{"formula": "WSbBr", "sg": "#187", "xc": "PBE+D3(BJ)", "ΔEf [eV per atom]": 0.29}
{"formula": "B2Al2N3P", "sg": "#6", "xc": "GGA-PBEsol", "ΔEf [eV per atom]": -0.88}
{"formula": "Ga2GeSiO7", "sg": "#8", "xc": "r2SCAN+D3(BJ)-ATM", "remark": "doubtful: it includes the strain energy of another functional's geometry", "ΔEf [eV per atom]": -2.24}
{"formula": "HfTi2O6", "sg": "#164", "xc": "GGA-PBE", "ΔEf [eV per atom]": -2.93}
{"formula": "Li4H3O3Br", "sg": "#11", "xc": "LAK", "remark": "doubtful: it includes the strain energy of another functional's geometry", "ΔEf [eV per atom]": -1.76}
{"formula": "Ta6VSiC4", "sg": "#187", "xc": "rSCAN", "remark": "doubtful: it includes the strain energy of another functional's geometry", "ΔEf [eV per atom]": -0.55}
{"formula": "Sr2HfSnO6", "sg": "I4/m", "xc": "PW91", "ΔEf [eV per atom]": -2.88}
{"formula": "Sr2RuSnO6", "sg": "#124", "xc": "GGA-PBEsol", "ΔEf [eV per atom]": -2.06}
{"formula": "Mo2SeTe3", "sg": "P3m1", "xc": "optB88-vdW", "remark": "doubtful: it includes the strain energy of another functional's geometry", "ΔEf [eV per atom]": -0.33}
{"formula": "ordered Ba0.5Ca0.5HfO3", "sg": "#123", "xc": "SevenNet-l3i5 (machine-learned potential)", "ΔEf [eV per atom]": -3.32}
{"formula": "ordered In1.5Al0.5O3", "sg": "#146", "xc": "SevenNet-0 (machine-learned potential)", "ΔEf [eV per atom]": -1.91}
{"formula": "ordered RbI0.5Br0.5", "sg": "#123", "xc": "SevenNet-0 (machine-learned potential)", "ΔEf [eV per atom]": -1.70}
{"formula": "Si2CGe", "sg": "P3m1", "xc": "rev-vdW-DF2", "ΔEf [eV per atom]": 0.18}
{"formula": "HfTaW", "sg": "Imma", "xc": "GGA-PBE", "ΔEf [eV per atom]": -0.07}
{"formula": "tetragonal strontium titanate", "sg": "#140", "experimental value": "SrTiO3 (Pm-3m): formation enthalpy = -398.9 kcal/mol", "xc": "r²SCAN", "remark": "doubtful: it includes the strain energy of another functional's geometry", "ΔEf [eV per atom]": -3.50}
{"formula": "LiCuSn2", "sg": "P-3m1", "xc": "LDA", "remark": "doubtful: it includes the strain energy of another functional's geometry", "ΔEf [eV per atom]": -0.14}